Calculated properties

## NbTi₂(001) (I4/mmm, no. 139), film thickness 13.1 Å
hybrid DFT (HSE06) results
remark: doubtful: it includes the strain energy of another functional's geometry
surface energy: 1.69 J m-2

## Ba2CuO3 (Immm), Hf substituting for Cu, 1 in 5
DFT-PBEsol results
DOS near EF (about ±0.4 eV): 0.129 states/eV per atom

## TiZrO₄(010) (P2/c, no. 13), film thickness 10.2 Å
LAK results
conduction band minimum below the vacuum level: 4.66 eV

## IrNb(101) (P4/mmm, no. 123), film thickness 11.4 Å
HISS results
remark: doubtful: the cells may differ in a second way, such as a distortion that only some of them made, so their differences needn't come from the stated change
DOS near EF (about ±0.2 eV): 0.440 states/eV per atom

## HfTi2Ru2NiGa2Al (Amm2)
DFT (r2SCAN) results
calculated electronic band gap: 0.00 eV

## Pd₉Ti₂Y (P4/mmm, no. 123), Y(Pd)⁰ defect (site 3 of 4), 24-atom supercell
hybrid DFT (HSE06) results
DOS near EF (about ±0.4 eV): 0.353 states/eV per atom

## IrCo (P-3m1), (10-10) surface, 6.9 Å film
DFT-PBEsol results
magnetic moment per atom: 0.89 μB/atom

## Al₄Mo (I4/m, no. 87)
hybrid DFT (HSE06) results
DOS near EF (about ±0.2 eV): 0.410 states/eV per atom

## PdAg₂O₂(010) (Immm, no. 71), film thickness 6.7 Å
DFT-PBEsol results
surface energy: 0.90 J m-2

## MgCaLi₂Br₆ (R3, no. 146)
OFR2 results
remark: doubtful: it includes the strain energy of another functional's geometry
enthalpy of formation: -1.88 eV atom⁻¹

## YSiTe3 (P-31m), sheet, 1 layer
HSE06+D3 results
cleavage energy Ecl: 0.18 J m-2

## Nb₂O₂F₃(001) (C2/c, no. 15), film thickness 5.4 Å
SOGGA results
calculated electronic band gap: 0.00 eV

## In₉Ag₃Ni₂Pd (P3m1, no. 156), v(In)⁰ defect (next to 3 Ag, 6 In, 1 Ni and 1 Pd), 45-atom supercell
DFT (r2SCAN) results
DOS near EF (about ±0.4 eV): 0.312 states/eV per atom

## CaSrNI (R3̄m, no. 166)
r2SCAN+D3(BJ)-ATM+SOC results
remark: doubtful
mh* (harmonic average over directions): 3.220 mₑ

## Cu₈AuNi₂ (C2/m, no. 12)
EAM (force field) results
lowest optical-branch frequency at the BZ center (negative for an imaginary mode): 88.99 1/cm

## W₂V₆TiTa₃ (R3m, no. 160)
hybrid DFT (HSE06) results
DOS near EF (about ±0.4 eV): 0.849 states/eV per atom
formation energy referenced to the R3̄m phases of Ta₂V₃W and Ti₂V₃W: 3.068 meV/atom